Simulation summary

formula  case  method  remark  result
the reaction CH3CH(CH3)OH* → CH3C(CH3)OH* + H* on Ru(0001) precovered with 0.6 cymene per nm²  1.59 nm² cell, cymene: p-cymene  harmonic transition-state theory on RPBE//rev-vdW-DF2  any barrier to entering the layer is left out; may be too fast, as any rise to the separated fragments isn't counted  log10 of the reactive sticking coefficient at 300 °C, neglecting site blocking by the layer -14.8
the reaction Si3H8* → SiH3SiH2* + SiH3* on Si-terminated Mo3Si(110) precovered with 5.9 I per nm²  1.35 nm² cell  harmonic transition-state theory on rev-vdW-DF2  this method missed its lab check on clean surfaces' barriers; the layer rearranges into a higher form than its reference, and a lower one may exist; no saddle, and the path may rise further  log10 of the reactive sticking coefficient at 300 °C, neglecting site blocking by the layer -17.3
splitting of Ni(CH2CHCH2)2* into Ni(CH2CHCH2)* and CH2CHCH2* on the silicon-terminated (111) face of NiSi2 already carrying 7.8 adsorbed chlorine atoms per square nanometer  A = 1.15 nm²  harmonic transition-state theory on r²SCAN+rVV10//rev-vdW-DF2  the same calculation in rev-vdW-DF2 missed its lab check on clean surfaces' barriers; the surface itself rearranges; the layer rearranges into a higher form than its reference, and a lower one may exist; may be too fast, as any rise to the separated fragments isn't counted  log10 of the reactive sticking coefficient at 300 °C, neglecting site blocking by the layer -9.9
reaction Ni(tmeda)Cl2* → Ni(CH3N(CH2)CH2CH2N(CH3)CH3)Cl2* + H* on Ni/Si-terminated NiSi(111) precovered with 7.8 Ni per nm²  1.54 nm² cell, tmeda: tetramethylethylenediamine  harmonic transition-state theory on r²SCAN+rVV10//rev-vdW-DF2  the same calculation in rev-vdW-DF2 missed its lab check on clean surfaces' barriers; may be too fast, as any rise to the separated fragments isn't counted; may be bound too weakly, as this method favours another spin  reactive sticking coefficient at 300 °C (log10) 0.0
Al(CH3)2Cl* → Al(CH3)Cl* + CH3* step on a mixed Al/Ni-terminated NiAl(110) slab carrying 7.5 co-adsorbed CH3 per nm² beforehand  A = 0.94 nm²  harmonic transition-state theory on r²SCAN+rVV10//rev-vdW-DF2  the same calculation in rev-vdW-DF2 missed its lab check on clean surfaces' barriers; the layer has a lower arrangement that the search missed; the barrier may be far too high, as the path may not begin at the reactant's lowest pose; the saddle has no imaginary mode on a rigid slab; the layer rearranges into a higher form than its reference, and a lower one may exist; may be too fast, as any rise to the separated fragments isn't counted  log10 of the reactive sticking coefficient at 300 °C, neglecting site blocking by the layer -11.5
reaction Rh(C2H4)2(acac)* → Rh(C2H4)2* + acac* on Rh(211) precovered with 1.7 acac per nm²  1.78 nm² cell, acac: acetylacetonate  harmonic transition-state theory on optB88-vdW//rev-vdW-DF2  the same calculation in rev-vdW-DF2 missed its lab check on clean surfaces' barriers; a lower path may have been missed; any barrier to entering the layer is left out; DFT didn't follow the whole path; may be too fast, as any rise to the separated fragments isn't counted  log10 of the reactive sticking coefficient at 300 °C, neglecting site blocking by the layer 0.0
the reaction Si2H6* → SiH3SiH2* + H* on Si-terminated C54-TiSi2(111) precovered with 10.3 CH3 per nm²  1.36 nm² cell  harmonic transition-state theory on RPBE//rev-vdW-DF2  the layer has a lower arrangement that the search missed; the surface itself rearranges; counts from the reactant's rearranged layer; may include a further rebuilding of the surface; the barrier may be too low, as DFT didn't follow the whole path  log10 of the reactive sticking coefficient at 300 °C, neglecting site blocking by the layer -26.7
the reaction Si2Cl6* → 2 SiCl3* on Ni-terminated δ-Ni2Si(100) (axes b < a < c) precovered with 1.9 PF3 per nm²  1.05 nm² cell  harmonic transition-state theory on optB88-vdW//rev-vdW-DF2  the same calculation in rev-vdW-DF2 missed its lab check on clean surfaces' barriers; close to its periodic image, so may depend on the cell's size; any barrier to entering the layer is left out; only an estimate, as no saddle converged  log10 of the reactive sticking coefficient at 300 °C, neglecting site blocking by the layer -0.6
elementary step MoI4* → MoI3* + I* on C2H5-covered Mo(110) with 3.6 preadsorbed C2H5 per nm²  A = 1.12 nm²  harmonic transition-state theory on RPBE//rev-vdW-DF2  the barrier may be too high, as the path starts above the reactants' lowest state; the saddle has no imaginary mode on a rigid slab; the layer rearranges into a higher form than its reference, and a lower one may exist; may be too fast, as any rise to the separated fragments isn't counted  log10 of the reactive sticking coefficient at 300 °C, neglecting site blocking by the layer 0.0
reaction Co(Me-amd)2* → Co(CH3NC(CH3)NCH2)(Me-amd)* + H* on Co/Si-terminated CoSi(100) precovered with 6.4 Cl per nm²  1.56 nm² cell, Me-amd: N,N'-dimethylacetamidinate  harmonic transition-state theory on r²SCAN+rVV10//rev-vdW-DF2  the same calculation in rev-vdW-DF2 missed its lab check on clean surfaces' barriers; the barrier may be far too high, as the path may not begin at the reactant's lowest pose; the surface itself rearranges; the layer rearranges into a higher form than its reference, and a lower one may exist; the barrier may be too low, as DFT didn't follow the whole path; the slab's lower magnetic state isn't used; may be too fast, as any rise to the separated fragments isn't counted; may be bound too weakly, as this method favours another spin  log10 of the reactive sticking coefficient at 300 °C, neglecting site blocking by the layer 0.0
RuF5(ads) → RuF4(ads) + F(ads) over I-precovered (4.1 per nm²) Ru/Si-terminated RuSi(110) of the CsCl type  A = 0.97 nm²  harmonic transition-state theory on optB88-vdW//rev-vdW-DF2  the same calculation in rev-vdW-DF2 missed its lab check on clean surfaces' barriers; the layer rearranges into a higher form than its reference, and a lower one may exist; no saddle, as the path falls straight to the products; may be too fast, as any rise to the separated fragments isn't counted  log10 of the reactive sticking coefficient at 300 °C, neglecting site blocking by the layer 0.0
dissociation of adsorbed Cu(hfac)(cod) into adsorbed Cu(cyclo[CCH2CH2CHCHCH2CH2CH])(hfac) and adsorbed H on Al-terminated θ-CuAl2(001) carrying 3.8 preadsorbed C2H5 per nm²  1.83 nm² cell, cod: 1,5-cyclooctadiene, hfac: hexafluoroacetylacetonate  harmonic transition-state theory on r²SCAN+rVV10//rev-vdW-DF2  the same calculation in rev-vdW-DF2 missed its lab check on clean surfaces' barriers; the barrier may be too high, as the path starts above the reactants' lowest state; the surface itself rearranges; the layer rearranges into a higher form than its reference, and a lower one may exist; may be too fast, as any rise to the separated fragments isn't counted  log10 of the reactive sticking coefficient at 300 °C, neglecting site blocking by the layer 0.0
elementary step Ir(CH2CHCH2)3* → Ir(CH2CHCH2)2(CH2CCH2)* + H* on CH3C-covered Ir(111) with 5.0 preadsorbed CH3C per nm²  A = 1.61 nm²  harmonic transition-state theory on rev-vdW-DF2  this method missed its lab check on clean surfaces' barriers; the barrier may be too low, as DFT didn't follow the whole path; any barrier to entering the layer is left out  log10 of the reactive sticking coefficient at 300 °C, neglecting site blocking by the layer -1.8
WOF4* → WF4* + O* step on Si-terminated t-WSi2(112) at a N(CH3)2 precoverage of 3.2 nm⁻²  A = 1.24 nm²  harmonic transition-state theory on optB88-vdW//rev-vdW-DF2  the same calculation in rev-vdW-DF2 missed its lab check on clean surfaces' barriers; the barrier may be too high, as the path starts above the reactants' lowest state; the surface itself rearranges; a lower path, on which other bonds change too, may exist; any barrier to entering the layer is left out; only an estimate, as no saddle converged; may be too fast, as any rise to the separated fragments isn't counted; further bonds break past the saddle  log10 of the reactive sticking coefficient at 300 °C, neglecting site blocking by the layer -4.7
surface reaction TaCl5_ad → TaCl4_ad + Cl_ad on Al-terminated Al3Ta(110) in the presence of 17.2 coadsorbed H per nm²  A = 1.4 nm²  harmonic transition-state theory on RPBE//rev-vdW-DF2  the surface itself rearranges; the search may have missed a lower arrangement of the layer; may include a further rebuilding of the surface; any barrier to entering the layer is left out; may be too fast, as any rise to the separated fragments isn't counted  log10 of the reactive sticking coefficient at 300 °C, neglecting site blocking by the layer -3.7
the reaction Ti(CH3)Cl3* → TiCl3* + CH3* on Al-terminated Al3Ti(110) precovered with 7.1 CH3 per nm²  1.4 nm² cell  harmonic transition-state theory on optB88-vdW//rev-vdW-DF2  the same calculation in rev-vdW-DF2 missed its lab check on clean surfaces' barriers; the layer has a lower arrangement that the search missed; the saddle has no imaginary mode on a rigid slab; the program warned about an electronic state; the search may have missed a lower arrangement of the layer; the layer is metastable; a lower path may have been missed; may be too fast, as any rise to the separated fragments isn't counted  log10 of the reactive sticking coefficient at 300 °C, neglecting site blocking by the layer -12.3
the reaction CH4* → CH3* + H* on Al-terminated γ-TiAl(110) precovered with 10.2 CH3 per nm²  1.37 nm² cell  harmonic transition-state theory on r²SCAN+rVV10//rev-vdW-DF2  the same calculation in rev-vdW-DF2 missed its lab check on clean surfaces' barriers; the layer has a lower arrangement that the search missed; the surface itself rearranges; counts from the reactant's rearranged layer; may include a further rebuilding of the surface; the slab's lower magnetic state isn't used  log10 of the reactive sticking coefficient at 300 °C, neglecting site blocking by the layer -20.5
Si2Cl6(ads) → SiCl2SiCl3(ads) + Cl(ads) on Si-terminated CoSi2(111), CH2CHCH2-precovered at 5.4 nm⁻²  A = 1.12 nm²  harmonic transition-state theory on optB88-vdW//rev-vdW-DF2  the same calculation in rev-vdW-DF2 missed its lab check on clean surfaces' barriers; the barrier may be too high, as the path starts above the reactants' lowest state; the surface itself rearranges; the layer rearranges into a higher form than its reference, and a lower one may exist; the barrier may be too low, as DFT didn't follow the whole path; may be too fast, as any rise to the separated fragments isn't counted  log10 of the reactive sticking coefficient at 300 °C, neglecting site blocking by the layer -7.9
the reaction SiH2I2* → SiHI2* + H* on Si-terminated NbSi2(10-12) precovered with 9.1 Cl per nm²  1.53 nm² cell  harmonic transition-state theory on rev-vdW-DF2  this method missed its lab check on clean surfaces' barriers; the layer has a lower arrangement that the search missed; the surface itself rearranges; counts from the reactant's rearranged layer; the top may be too high, as its layer is in a higher form than the reactant's; the search may have missed a lower arrangement of the layer; may include a further rebuilding of the surface  log10 of the reactive sticking coefficient at 300 °C, neglecting site blocking by the layer -16.6
the reaction SiH3Cl* → SiH2Cl* + H* on Si-terminated TaSi2(10-12) precovered with 9.2 Cl per nm²  1.53 nm² cell  harmonic transition-state theory on optB88-vdW//rev-vdW-DF2  the same calculation in rev-vdW-DF2 missed its lab check on clean surfaces' barriers; the layer has a lower arrangement that the search missed; the barrier may be too high, as the path starts above the reactants' lowest state; the surface itself rearranges; counts from the reactant's rearranged layer; the top may be too high, as its layer is in a higher form than the reactant's; may include a further rebuilding of the surface; the layer is metastable  log10 of the reactive sticking coefficient at 300 °C, neglecting site blocking by the layer -15.9